{"compound": "GaAl2P3", "space_group": "P3m1", "method": "PBE+D3(BJ)", "bulk modulus [GPa]": 86}
{"compound": "Cu2InGaTe4", "space_group": "I-4", "system": "+3% uniaxial strain along [001]", "method": "DFT (PBEsol)", "mean transverse strain [%]": -1.069}